[DFT-PBE] w-InN: lowest zone-center optical phonon frequency (negative if imaginary) = 84.21 cm-1
[MACE-MPA-0 (machine-learned potential)] ordered Hf0.25Zr0.75Si0.75Ge0.25 (Pm): lowest zone-center optical phonon frequency (negative if imaginary) = 102.1 cm-1
[DFT-PBE] PbCdSeTe (P3m1): lowest zone-center optical phonon frequency (negative if imaginary) = 22.31 cm-1
[DFT-PBEsol] La2PbZrO6 (R-3): lowest zone-center optical phonon frequency (negative if imaginary) = 76.50 cm-1, average ε∞ = 5.321, n∞ (orientational average) = 2.307, optical birefringence (extraordinary minus ordinary) = -0.117
[PBE+D3(BJ)] tetragonal rutile SnO2, +2% biaxial strain in the (001) plane, other dimensions held: lowest zone-center optical phonon frequency (negative if imaginary) = 101.2 cm-1
[PET-OMat-S (machine-learned potential)] ZnMnV (Ama2): lowest zone-center optical phonon frequency (negative if imaginary) = 53.40 cm-1
[DFT-PBEsol] t-HfO2, +3% biaxial strain in the (001) plane, other dimensions held: lowest zone-center optical phonon frequency (negative if imaginary) = -80.12 cm-1, average ε∞ = 5.151; vs experiment: unstrained HfO2 (phase not stated): electronic permittivity = 4 (from refractive index squared)
[MACE-MPA-0 (machine-learned potential)] InNi2Sb (P21) (remark: doubtful: it relaxed to a cell whose proportions differ from the given one's by over 8%): lowest zone-center optical phonon frequency (negative if imaginary) = 43.10 cm-1
[DFT-PBE] C (Fd-3m), +3.6% biaxial strain in the (001) plane: lowest zone-center optical phonon frequency (negative if imaginary) = 1217 cm-1
[DFT (r2SCAN)] BiCuF4 (Cmmm): lowest zone-center optical phonon frequency (negative if imaginary) = -110.8 cm-1
[PET-OMat-S (machine-learned potential)] Zr5HfN6 (Pmmm): lowest zone-center optical phonon frequency (negative if imaginary) = 101.0 cm-1
[GFN1-xTB (tight binding)] HfV5CN5 (P3m1): lowest zone-center optical phonon frequency (negative if imaginary) = 62.12 cm-1
[DFT-PBEsol] ordered CuIn0.5Ga0.5O2 (P-3m1), +1% uniaxial strain along [0001]: lowest zone-center optical phonon frequency (negative if imaginary) = 44.53 cm-1
[PET-OMAD-S (machine-learned potential)] SiC (Imm2): lowest zone-center optical phonon frequency (negative if imaginary) = 300.4 cm-1
[DFT (LDA)] alpha-BeCl2, +2% biaxial strain in the (100) plane: lowest zone-center optical phonon frequency (negative if imaginary) = 87.12 cm-1
[DFT (LDA)] ZnCd2Te3 (I-4m2): lowest zone-center optical phonon frequency (negative if imaginary) = 29.44 cm-1
[PET-OMat-S (machine-learned potential)] ordered Sn0.2Si0.8C (P3m1): lowest zone-center optical phonon frequency (negative if imaginary) = 105.6 cm-1
[DFT (LDA)] MoS2, 2D sheet: lowest zone-center optical phonon frequency (negative if imaginary) = 289.4 cm-1
[PET-MAD-S 1.6 (machine-learned potential)] VSr2InO6 (P4/mmm): lowest zone-center optical phonon frequency (negative if imaginary) = -426.5 cm-1
[PET-OMat-S (machine-learned potential)] ordered Si0.5Ge0.5 (Pmm2), +2.4% biaxial strain in the (001) plane, other dimensions held: lowest zone-center optical phonon frequency (negative if imaginary) = 98.23 cm-1
[DFT (LDA)] ordered ZnSe0.5Te0.5 (P3m1): lowest zone-center optical phonon frequency (negative if imaginary) = 45.23 cm-1
[PET-OMat-S (machine-learned potential)] Fe5NiTe6 (P-3m1): lowest zone-center optical phonon frequency (negative if imaginary) = 41.12 cm-1
[MACE-MPA-0 (machine-learned potential)] AlCuC2O6 (R-3), -1.5% biaxial strain in the (0001) plane: lowest zone-center optical phonon frequency (negative if imaginary) = 95.05 cm-1
[DFT (r2SCAN)] BiNaO2 (C2/c): lowest zone-center optical phonon frequency (negative if imaginary) = 75.34 cm-1